Calculations on an O atom (bonded to 2 In and 2 Ga at 1.92 to 2.38 Å) in amorphous InGaZnO4 quenched at 270 K/ps (melt-quench model no. 5, without defects) with HSE06 on r²SCAN geometries (remark: such values missed their lab check; a learned potential made the glass) yield a quadrupole coupling C_Q of ¹⁷O of -2.42 MHz.
Calculations on an O atom (bonded to 3 Ga; 3.08 Å from the defect) at an O vacancy holding one H (charge +1; as H on metal; the missing O was bonded to 3 Ga; nearest metals Ga at 1.8 Å, Ga at 2.0 Å, Ga at 2.3 Å, Ga at 3.3 Å and Zn at 3.4 Å) in non-crystalline Ga-Zn oxide of metal composition Ga:Zn = 2:1 with DFT (r2SCAN) (remark: such values missed their lab check; a learned potential made the glass; the sign means little, as η is near 1) yield a quadrupole coupling C_Q of ¹⁷O of 4.75 MHz and a field-gradient asymmetry η of 0.93.
With LAK on r²SCAN geometries, we obtain for an O atom (bonded to 1 In and 2 Zn; to 1 In and 3 Zn without the defect; 3.80 Å from the defect) at interstitial H (charge +1; as a hydroxyl; nearest metals Zn at 2.5 Å, In at 2.5 Å, Zn at 2.8 Å, In at 2.8 Å and Zn at 2.8 Å) in amorphous InGaZnO_x (In/Ga/Zn molar ratio 1/3/6) (remark: such values missed their lab check; a learned potential made the glass) a quadrupole coupling C_Q of ¹⁷O of 4.19 MHz.
Calculations on an O atom (neighbours Zn at 1.93 Å (which has 4 O), In at 2.08 Å (5 O), Zn at 2.12 Å (4 O), In at 2.24 Å (6 O); 2.93 Å from the defect) at an O vacancy (charge +2; the missing O was bonded to 1 In and 3 Zn; nearest metals Zn at 2.3 Å, Zn at 2.3 Å, Zn at 2.5 Å, In at 2.5 Å and Zn at 3.0 Å) in non-crystalline In-Zn oxide of metal composition In:Zn = 1:1 with DFT (r2SCAN) (remark: such values missed their lab check; a learned potential made the glass) yield a quadrupole coupling C_Q of ¹⁷O of -3.33 MHz and a field-gradient asymmetry η of 0.45.